With HSE06 hybrid DFT, we obtain for a (11-20)-oriented In2NP surface [P3m1] (slab thickness = 5.8 Å) a calculated bandgap of 1.3 eV.